Calculated properties

Calculations on TiBr4 adsorbed on methylated amorphous SiO2 (a model of SiOCH), with 2.8 Si-CH3 and 1.4 OH per nm² (1.45 nm² cell, gas at 10 Pa) with transition-state theory on rev-vdW-DF2//r²SCAN+rVV10 (remark: not checked against measurements; one patch of a glass that a learned potential made; the slab may have a lower form) yield a log10 of the equilibrium fractional coverage by the intact molecule, ignoring reactions (250 °C) of -10.4. Calculations on MoCl5 adsorbed on a full inhibitor layer of ethanol (bound by EtOH → C2H5O* + ½ H2; 5.7 per nm²), less one molecule per cell, on clean ruthenium (0001) surface (1.57 nm² cell, gas at 10 Pa) with transition-state theory on rev-vdW-DF2//r²SCAN+rVV10 (remark: not checked against measurements; the inhibitors move aside, over an unknown barrier; with estimated vibrations) yield a log10 of the equilibrium fractional coverage by the intact molecule, ignoring reactions (400 °C) of 0.0. Calculations on (cyclopentadienyl)tris(dimethylamido)hafnium adsorbed on a full inhibitor layer of 1,3-dimethylimidazol-2-ylidene (bound by IMe → C5H7N2* + ½ H2; 3.4 per nm²), less one molecule per cell, on clean tungsten (110) surface (1.48 nm² cell, gas at 10 Pa) with transition-state theory on optB88-vdW//r²SCAN+rVV10 (remark: not checked against measurements; its electronic state is in doubt; with estimated vibrations) yield a log10 of the equilibrium fractional coverage by the intact molecule, ignoring reactions (250 °C) of -4.9. Calculations on trichloro(cyclopentadienyl)hafnium adsorbed on β-phase Si3N4(0001) covered by 6.0 OH and 6.0 NH per nm² (1.50 nm² cell, gas at 10 Pa) with transition-state theory on HSE06-D3(BJ)//r²SCAN+rVV10 (remark: not checked against measurements; includes a surface proton's move; the slab has a lower form) yield a log10 of the equilibrium fractional coverage by the intact molecule, ignoring reactions (250 °C) of -3.0. Calculations on HfCl4 adsorbed on a full inhibitor layer of (dimethylamino)trimethylsilane (bound by SiMe3(NMe2) + H* → SiC3H9* + C2H7N; 2.7 per nm²) on amorphous Al2O3 surface with an OH density of 7.2 nm⁻² (1.11 nm² cell, gas at 10 Pa) with transition-state theory on ωB97M-V//r²SCAN+rVV10 (remark: not checked against measurements; one patch of a glass that a learned potential made; the slab has a lower form; with estimated vibrations) yield a log10 of the equilibrium fractional coverage by the intact molecule, ignoring reactions (250 °C) of -4.1. With transition-state theory on r²SCAN+rVV10, we obtain for bis(cyclopentadienyl)dihydridomolybdenum adsorbed on a full inhibitor layer of bis(dimethylamino)dimethylsilane (bound by SiMe2(NMe2)2 → SiC6H17N2* + ½ H2; 2.0 per nm²) on clean molybdenum (110) surface (1.54 nm² cell, gas at 10 Pa) (remark: not checked against measurements; with estimated vibrations) a log10 of the equilibrium fractional coverage by the intact molecule, ignoring reactions (250 °C) of -7.0. With transition-state theory on rev-vdW-DF2//r²SCAN+rVV10, we obtain for diethyl sulfide adsorbed on bare TiN(100) surface (1.16 nm² cell, gas at 10 Pa) (remark: not checked against measurements) a log10 of the equilibrium fractional coverage by the intact molecule, ignoring reactions (250 °C) of -4.3.